Computed values

Crystal, Symmetry, System, Functional, Remark, Result, measured
sodium yttrium copper selenide NaY₂CuSe₄, "Cmcm, #63", (010) face, DFT (r2SCAN), -, VBM depth below vacuum 3.69 eV, -
Si3C4, P42/mnm, "(001) surface, slab: large", the study of adsorption in HSE06 (starting from r²SCAN's structures), -, HSE06 adsorption energy of H -0.69 eV, -
CsZr3CoAs2S2, R-3m, -, DFT (r2SCAN), -, theoretical band gap 0.23 eV, -
intermetallic BaZn₃Al₂, "Pnma, #62", -, DFT (r2SCAN), -, mass density 5.23 g/cm^3; energy relative to the most stable decomposition products 24 meV/atom; E_coh 2.52 eV atom⁻¹; electronic DOS g(E_F) 0.29 per eV per atom, -
intermetallic LaCoGa (001) surface, "C2/m, #12", -, RPBE, -, E_ads(N) from RPBE -0.42 eV, -
LiB, R-3m, -, r²SCAN+D4, -, volume 10.9 A^3/atom, -
magnesium niobium oxide MgNb₂O₄, "Cc, #9", -, DFT (r2SCAN), -, energy relative to the most stable decomposition products 19 meV/atom, -
bismuth gallium oxide Bi₃Ga₅O₁₂, "Ia3̄d, #230", -, r²SCAN+rVV10, -, volume 12.2 A^3/atom, -
barium lutetium copper sulfide BaLuCuS₃, "Cmcm, #63", -, DFT (r2SCAN), -, mass density 5.83 g/cm^3; energy relative to the most stable decomposition products -60 meV/atom; E_coh 5.14 eV atom⁻¹, -
Ba₄Ti₂O₇(O₂), "Pmma, #51", -, r²SCAN+rVV10, -, bulk modulus B 104 GPa, -
In2O3, C2/m, -, hybrid DFT (HSE06), -, ΔE_f -1.55 eV atom⁻¹, "In2O3 (cubic, Ia-3): formation enthalpy -925.79 kJ/mol (298.15 K)"
D022 NbPd3, I4/mmm, -, r²SCAN+rVV10, -, mass density 11.33 g/cm^3; energy relative to the most stable decomposition products -44 meV/atom; E_coh 5.47 eV atom⁻¹; electronic DOS g(E_F) 0.45 per eV per atom, -
cesium dysprosium sulfide CsDyS₂, "P6₃/mmc, #194", -, r²SCAN+rVV10, 4f moments left out, magnetic moment 0.00 μB/atom, -
Ba₂TiO₃(O₂), "P2₁2₁2₁, #19", -, DFT (r2SCAN), -, ΔE_f -2.86 eV atom⁻¹, -
silver magnesium oxide AgMg₁₅O₁₆, "I4/mmm, #139", face: (1 0 0), DFT (r2SCAN), -, OER overpotential 0.94 V; free energy change from *OH to *O 1.93 eV; OH adsorption free energy 2.17 eV, -
intermetallic Sr₆Mg₁₉Al₄, "F4̄3m, #216", -, DFT (r2SCAN), -, volume 26.8 A^3/atom, -